Task: estimate the r2SCAN ΔSCF on r2SCAN+rVV10 geometries result for an O atom (in ClH2NOV; bonded to V; accepting 2 H bonds from O) of the adsorbed product of the step O-VOCl2* + NH3 → O-VOCl(NH2)* + HCl (earlier: VOCl3 binds at O-H and loses Cl as HCl) on α-cristobalite SiO2(101) with 4.9 single silanols per nm² (coverage 0.61 per nm²) (remark: its lab check passed, but had no case like this; the product may have lower forms).
Answer: binding energy Eb of the oxygen 1s level with respect to the vacuum level of the surface without adsorbates (calibrated to one measured line) 537.33 eV, ΔBE(O 1s) vs. the substrate peak -0.64 eV, O 1s initial-state shift vs. the substrate line 0.71 eV and final-state (screening) contribution to the O 1s binding energy shift from the substrate line -1.35 eV

Q: What does PBEsol ΔSCF on r2SCAN+rVV10 geometries give for a surface O atom (bonded to H and Zn, and to Sn of the adsorbate; 0.7 Å above the adsorbate-free surface's top heavy atom) beside the adsorbed product of the step O-H* + SnI4 → O-SnI3* + HI on hydroxylated (0001) surface of wurtzite ZnO with 5.6 bridging OH groups per nm² (surface concentration Γ = 0.92 nm⁻²) (remark: its lab check passed, but had no case like this; the slab has an unscreened polarization field; the slab's own field lowers the top's lines by roughly 0.2 eV against the substrate's; the product may have lower forms)?
A: The binding energy Eb of the oxygen 1s level with respect to the vacuum level of the surface without adsorbates (calibrated to one measured line) is 535.48 eV and the ΔBE(O 1s) vs. the substrate peak is 1.95 eV.

Q: What does r2SCAN ΔSCF on r2SCAN+rVV10 geometries give for an O atom (bonded to H and C; donating an H bond to O) of intact adsorbed acetylacetone (enol) on OH-terminated m-HfO2(001) (7.6 bridging OH nm⁻²) (surface concentration Γ = 0.95 nm⁻²) (remark: its lab check passed, but had no case like this; at best metastable, as a reacted form is lower)?
A: The binding energy Eb of the oxygen 1s level with respect to the vacuum level of the surface without adsorbates (calibrated to one measured line) is 538.02 eV, the ΔBE(O 1s) vs. the substrate peak is 2.71 eV, the O 1s initial-state shift vs. the substrate line is 1.62 eV and the final-state (screening) contribution to the O 1s binding energy shift from the substrate line is 1.09 eV.